YTaMoW3 (space group R3m) was studied in MACE-MPA-0 (machine-learned potential), where its formation energy per atom equals 0.10 eV atom⁻¹.
Within DFT (LDA), AgCl₂Na (space group P4/mmm) (remark: doubtful: it includes the strain energy of another functional's geometry) is found to have a formation energy per atom of -1.28 eV atom⁻¹.
Se₂Ta (space group P6₃/mmc) was studied in DFT (LDA), where its formation energy per atom equals -0.83 eV atom⁻¹.
Within DFT (PBEsol), MoRu2Al (space group Fm-3m) is found to have a formation energy per atom of -0.28 eV atom⁻¹.
Within PET-MAD-S 1.6+D3(BJ) (machine-learned potential), Cd₄SeTe₃ (space group P6₃mc) is found to have a formation energy per atom of -0.58 eV atom⁻¹.
Within AM05, In₂SeTe (space group P4/mmm) (remark: doubtful: it includes the strain energy of another functional's geometry) is found to have a formation energy per atom of -0.36 eV atom⁻¹.
Au2Cu2In3Sn (space group P3m1) was studied in DFT (LDA) (remark: doubtful: it includes the strain energy of another functional's geometry), where its formation energy per atom equals -0.14 eV atom⁻¹.
Within DFT (PBEsol), CGe₂Si₃ (space group P3m1) is found to have a formation energy per atom of 0.34 eV atom⁻¹.
LiAgF2 (space group Pmn21) was studied in rSCAN (remark: doubtful: it includes the strain energy of another functional's geometry), where its formation energy per atom equals -2.09 eV atom⁻¹.
Within DFT (PBEsol), Au₃Ga₃Sb₂ (space group Pmm2) (remark: doubtful: it includes the strain energy of another functional's geometry) is found to have a formation energy per atom of -0.04 eV atom⁻¹.
Within DFT (PBEsol), Ge₆SiSn₅ (space group P31m) is found to have a formation energy per atom of 0.05 eV atom⁻¹.
Within DFT (PBEsol), AlCN₃Nb₃ (space group Pmm2) (remark: doubtful: it includes the strain energy of another functional's geometry) is found to have a formation energy per atom of -0.98 eV atom⁻¹.